Computed values

Calculations on SrY4Se5 [R-3m] with DFT (LDA) yield an average DOS within approximately ±0.2 eV of the Fermi level of 0.387 states/eV per atom.
Calculations on Al2Ni3PdTi2 [P3m1] (+2% [1-100] uniaxial strain) with DFT-r2SCAN yield an average DOS within approximately ±0.2 eV of the Fermi level of 0.671 states/eV per atom, a strain energy E_s of 3.331 meV atom⁻¹ and a σ_uniaxial (tensile > 0) of 3.876 GPa.
Calculations on Mo2NbO6Ti [R3] (lattice fixed to that of TiVMo2O6) with DFT (LDA) yield an average DOS within approximately ±0.2 eV of the Fermi level of 0.740 states/eV per atom, a spin polarisation in the vicinity of the Fermi level of -4.05 % and a maximum spin magnetic moment on a single atom of 0.176 μ_B.
With rVV10, we obtain for CuIr2Pt [P4/mmm] an average DOS within approximately ±0.2 eV of the Fermi level of 1.224 states/eV per atom, a Fermi-surface average of v_F of 3.519 10⁵ m/s, a Voigt–Reuss–Hill shear modulus of 101.8 GPa, a modulus of elasticity (Hill average) of 267.6 GPa, a C11 of 392.0 GPa and a C12 of 156.8 GPa.
With DFT (LDA), we obtain for Ta [Im-3m] (+1% equibiaxial strain in (111), other strain components zero) an average DOS within approximately ±0.2 eV of the Fermi level of 1.339 states/eV per atom, a Fermi-surface average of v_F of 6.076 10⁵ m/s, a strain energy E_s of 5.178 meV atom⁻¹ and an average in-plane stress (tensile positive) of 4.559 GPa.
With DFT-PBEsol, we obtain for Ag5Hf [P4/mmm] an average DOS within approximately ±0.2 eV of the Fermi level of 0.511 states/eV per atom.
Calculations on MnS3Sn [P21/m] (ferromagnetic configuration) with rev-vdW-DF2 yield an average DOS within approximately ±0.2 eV of the Fermi level of 0.356 states/eV per atom, a spin polarisation in the vicinity of the Fermi level of -18.62 % and a maximum spin magnetic moment on a single atom of 3.682 μ_B.
With DFT-r2SCAN, we obtain for BaNi3 [R-3m] (under biaxial strain of +3% in the (0001) plane) an average DOS within approximately ±0.2 eV of the Fermi level of 0.902 states/eV per atom, a Fermi-surface average of v_F of 2.916 10⁵ m/s, a strain energy E_s of 24.82 meV atom⁻¹ and an average in-plane stress (tensile positive) of 6.565 GPa.
With MS2, we obtain for Mg4PdCu2 [R-3m] an average DOS within approximately ±0.2 eV of the Fermi level of 0.365 states/eV per atom.
With r2SCAN+rVV10, we obtain for Y2CoWO6 [R-3] (no spin) an average DOS within approximately ±0.2 eV of the Fermi level of 0.505 states/eV per atom and an energy relative to the ferromagnetically initialized state of 1284 meV per Co atom.
Calculations on GdNiBi2 [P4/nmm] with DFT-PBEsol yield an average DOS within approximately ±0.2 eV of the Fermi level of 0.717 states/eV per atom, a spin polarisation in the vicinity of the Fermi level of -15.57 % and a maximum spin magnetic moment on a single atom of 6.763 μ_B.
Calculations on OV6 [P-31m] with r2SCAN-L yield an average DOS within approximately ±0.2 eV of the Fermi level of 1.455 states/eV per atom.
With optB88-vdW, we obtain for GeSnTe3 [P-31m] (under biaxial strain of -3% in the (0001) plane) an average DOS within approximately ±0.2 eV of the Fermi level of 0.383 states/eV per atom, a strain energy E_s of 11.81 meV atom⁻¹ and an average in-plane stress (tensile positive) of -1.990 GPa.
Calculations on 1T-MoSe2 (lattice fixed to that of NbSe2) with HSE06+D3(BJ) yield an average DOS within approximately ±0.2 eV of the Fermi level of 0.287 states/eV per atom and a Fermi-surface average of v_F of 4.393 10⁵ m/s.
With DFT-r2SCAN, we obtain for Ag2BiIn3 [Fmm2] an average DOS within approximately ±0.2 eV of the Fermi level of 0.415 states/eV per atom.
With WC, we obtain for Au3Ba2Se2Te2 [I4/mmm] an average DOS within approximately ±0.2 eV of the Fermi level of 0.219 states/eV per atom.
Calculations on Cd3Ga3Ge2Pt [P-62m] (P = 6 GPa) with MS-B86bl (remark: doubtful) yield an average DOS within approximately ±0.2 eV of the Fermi level of 0.400 states/eV per atom.
With OFR2, we obtain for CsCl-type InRh [Pm-3m] (+1% equibiaxial strain in (110), other strain components zero) an average DOS within approximately ±0.2 eV of the Fermi level of 0.613 states/eV per atom, a Fermi-surface average of v_F of 3.761 10⁵ m/s, a strain energy E_s of 3.399 meV atom⁻¹ and an average in-plane stress (tensile positive) of 3.604 GPa.
With DFT-HSE06, we obtain for AuCu [Pm-3m] (under biaxial strain of -1.2% in the (001) plane) an average DOS within approximately ±0.2 eV of the Fermi level of 0.231 states/eV per atom and a Fermi-surface average of v_F of 15.46 10⁵ m/s.
With r2SCAN+SOC, we obtain for Ru5CoNi2 [I4/mmm] an average DOS within approximately ±0.2 eV of the Fermi level of 1.074 states/eV per atom, a maximum spin magnetic moment on a single atom of 1.723 μ_B and a magnitude of the largest atomic orbital magnetic moment of 0.071 μ_B.
With DFT (LDA), we obtain for NbS2Se2V [P-3m1] an average DOS within approximately ±0.2 eV of the Fermi level of 0.675 states/eV per atom and a maximum spin magnetic moment on a single atom of 0.000 μ_B.
With HISS, we obtain for Cu3Ti [Pm-3m] an average DOS within approximately ±0.2 eV of the Fermi level of 0.486 states/eV per atom, a spin polarisation in the vicinity of the Fermi level of 30.68 % and a maximum spin magnetic moment on a single atom of 1.634 μ_B.
Calculations on AlAu5Zn4 [P4/mmm] with DFT-r2SCAN yield an average DOS within approximately ±0.2 eV of the Fermi level of 0.220 states/eV per atom.
With WC, we obtain for Ba3BiO [Pm-3m] (+2% biaxial strain in the (111) plane, other dimensions held) an average DOS within approximately ±0.2 eV of the Fermi level of 0.502 states/eV per atom, a strain energy E_s of 7.760 meV atom⁻¹ and an average in-plane stress (tensile positive) of 1.855 GPa.
With DFT-r2SCAN, we obtain for NbO4Ti [I-4m2] (lattice fixed to that of HfNbO4) (remark: doubtful: the cells may be in different spin or electronic states, so their differences needn't come from the stated change) an average DOS within approximately ±0.2 eV of the Fermi level of 0.375 states/eV per atom.
With TASK, we obtain for IrRuSc2 [Fm-3m] an average DOS within approximately ±0.2 eV of the Fermi level of 0.397 states/eV per atom and a Fermi-surface average of v_F of 8.608 10⁵ m/s.
With DFT-PBEsol, we obtain for As3Ba2Mn2PRh2 [C2] (P = 3 GPa) an average DOS within approximately ±0.2 eV of the Fermi level of 0.548 states/eV per atom.
With DFT-HSE06, we obtain for Ca8Co [Fm-3m] (-1.5% [110] uniaxial strain) (remark: doubtful) an average DOS within approximately ±0.2 eV of the Fermi level of 0.589 states/eV per atom.
Calculations on Au6SbTa [P4/mmm] with WC yield an average DOS within approximately ±0.2 eV of the Fermi level of 0.723 states/eV per atom.
Calculations on GaLuOY6 [F-43m] with rMS-RPBEl yield an average DOS within approximately ±0.2 eV of the Fermi level of 0.731 states/eV per atom.
Calculations on CaNi2Sb2 [I4/mmm] (on the lattice of SrNi2Sb2) with DFT-r2SCAN yield an average DOS within approximately ±0.2 eV of the Fermi level of 0.480 states/eV per atom.
Calculations on C4HfMoNb2 [C2/m] (-0.75% [001] uniaxial strain) with DFT-HSE06 yield an average DOS within approximately ±0.2 eV of the Fermi level of 0.310 states/eV per atom.